Calculated properties

| Crystal | Space group | Case | Theory | Remark | Result |
|---|---|---|---|---|---|
| Y4SbAsSe2 | P2/m | neutral Y vacancy (next to 2 As, 1 Sb and 3 Se), 32-atom cell | r2SCAN | - | average outward relaxation of the first-neighbor shell around the defect 0.030 Å; largest host-atom relaxation distance 0.172 Å |
| tetragonal CsCuF3 (cesium copper fluoride) | I4/mcm | (100)-oriented surface, 12.9 Å film | BEEF-vdW | doubtful: it includes the strain energy of another functional's geometry | surface energy per unit area 0.29 J m-2 |
| tetragonal intermetallic YGaAl2 | P4/mmm | - | r2SCAN | - | average DOS within approximately ±0.4 eV of the Fermi level 0.315 states/eV per atom |
| Rh2ZnSn4 | R-3m | Ga substituting for Zn, 1 in 4 | r2SCAN | - | a 4.351 Å; unit-cell parameter c 26.75 Å; ⟨dNN⟩ (dopant site, 2-fold coordination) 2.474 Å; ΔV_atom/V_atom 0.386 % |
| tetragonal intermetallic Ru6IrAg | P4/mmm | Cu replacing Ag, 1 in 4 | HSE06 | - | average DOS within approximately ±0.4 eV of the Fermi level 0.871 states/eV per atom |
| monoclinic intermetallic SrPd4Al8 | C2/m | Pt replacing Pd, 1 in 8 | r2SCAN | - | a 10.41 Å; lattice constant b 8.899 Å; unit-cell parameter c 5.413 Å; ⟨dNN⟩ (dopant site, 10-fold coordination) 2.687 Å; ΔV_atom/V_atom -0.077 % |
| rhombohedral intermetallic LaIrNi2(11-20) surface | R3m | 8.4 Å film | r2SCAN | - | average DOS within approximately ±0.2 eV of the Fermi level 1.077 states/eV per atom |
| triclinic CuHgF5 (copper mercury fluoride) | P-1 | neutral Hg-on-Cu antisite, 28-atom cell | HISS | doubtful | theoretical largest Eg near the Fermi energy 2.004 eV |
| trigonal RuIr2Si2 (ruthenium iridium silicide) | P-3m1 | - | r2SCAN | - | average volume per atom 14.0 Å³/atom |
| AuSbTe | C2/c | (110) surface, 8.4 Å film | PBEsol | - | conduction band minimum below the vacuum level 4.29 eV |
| NaCl-type PuSe | - | - | r2SCAN | - | average DOS within approximately ±0.4 eV of the Fermi level 1.200 states/eV per atom; spin polarisation in the vicinity of the Fermi level 80.58 %; highest spin moment of any atom 5.222 μ_B |
| triclinic In7HgP4As4 | P1 | far pair | vdW-DF-cx | - | theoretical energy separation between the highest filled and lowest empty states 0.000 eV |
| rhombohedral Sc8P3S4O | R-3m | As replacing P, 1 in 6 | rev-vdW-DF2 | - | average DOS within approximately ±0.4 eV of the Fermi level 0.414 states/eV per atom |
| AgCuZn2 | R-3m | - | MACE-MPA-0 (machine-learned potential) | - | average volume per atom 14.8 Å³/atom |
| cubic RuO2 (ruthenium oxide) | Pa-3 | Ni replacing Ru, 1 in 16 | OFR2 | doubtful: it includes the strain energy of another functional's geometry | substitutional energy 0.94 eV |
| MgYSc2O | P4/mmm | neutral Mg-on-Y antisite, 30-atom cell | PBEsol | - | average DOS within approximately ±0.4 eV of the Fermi level 0.778 states/eV per atom |
| rhombohedral Pb3CdS2Se2(11-20) surface | R-3m | 10.4 Å film | HSE06 | - | average nearest-neighbour interatomic distance 2.707 Å; film thickness t from the outermost nuclear positions 8.839 Å; shortest nearest-neighbor distance 2.436 Å |
| hexagonal intermetallic Zr6CoSn2 | P-62m | neutral Zr-on-Sn antisite, 27-atom cell, from the pure elements | PBEsol | - | formation energy E_f 1.82 eV |
| tetragonal AuCu2AlS4 (gold copper aluminum sulfide) | I-42m | Cd replacing Al, 1 in 4 | SOGGA | doubtful: it includes the strain energy of another functional's geometry | substitutional energy 1.92 eV |
| Cr2GaC MAX phase | - | Be replacing Ga, 1 in 8 | r2SCAN+rVV10 | - | average DOS within approximately ±0.4 eV of the Fermi level 0.743 states/eV per atom |
| RbMoPO5Cl | P4/nmm | (100) surface, 12.9 Å film | r2SCAN | - | IP 5.66 eV |
| V8Rh | I4/mmm | Fe substituting for V (next to 8 V), 1 in 24 | HSE06 | - | average DOS within approximately ±0.4 eV of the Fermi level 0.712 states/eV per atom |
| hexagonal Ti4AlC2S(11-20) surface | P-6m2 | 4.7 Å film | LDA | doubtful: it includes the strain energy of another functional's geometry | surface energy per unit area 2.73 J m-2 |
| tetragonal KBH4(001) surface | - | 13.0 Å film | r2SCAN | - | conduction band minimum below the vacuum level 0.54 eV |
| V2Pd9Al | P4/mmm | Ta substituting for V, 1 in 8 | BEEF-vdW | - | average DOS within approximately ±0.4 eV of the Fermi level 0.758 states/eV per atom; spin polarisation in the vicinity of the Fermi level 54.54 %; total magnetization of the cell 6.988 μ_B; highest spin moment of any atom 1.190 μ_B |
| tetragonal Y2Ni4Ga3Si (yttrium nickel gallium silicide) | P-4m2 | neutral Ni-on-Ga antisite (4-fold site), 30-atom cell, from the pure elements | PBEsol | - | formation energy E_f 0.87 eV |
| orthorhombic Ti4N (titanium nitride) | Cmmm | As replacing N, 1 in 6 | r2SCAN+D3(BJ)-ATM | - | substitutional energy 4.57 eV |
| cubic intermetallic ScPdNiGa | F-43m | Ta replacing Sc, 1 in 8 | r2SCAN | - | a 6.176 Å; ⟨dNN⟩ (dopant site, 8-fold coordination) 2.596 Å; ΔV_atom/V_atom -0.168 % |
| tetragonal LiSr2AgO4 (lithium strontium silver oxide) | P4/mmm | neutral O interstitial, 32-atom cell | HISS | - | theoretical largest Eg near the Fermi energy 2.943 eV; theoretical energy separation between the highest filled and lowest empty states 2.943 eV |
| tetragonal TiNbGe (titanium niobium germanide) | I4/mmm | W replacing Nb, 1 in 10 | SevenNet-l3i5 (machine-learned potential) | - | substitutional energy 0.64 eV |
| tetragonal intermetallic RhPd3 | I4/mmm | Co replacing Pd (site 1 of 2), 1 in 24 | HSE06 | doubtful: it includes the strain energy of another functional's geometry | substitutional energy -0.98 eV |
| monoclinic Te3Se4 | C2/m | neutral Se-site vacancy (3-fold site), 35-atom cell, Te-rich | rVV10 | doubtful: the cells may differ in a second way, such as a distortion that only some of them made, so their differences needn't come from the stated change | formation energy E_f 0.55 eV |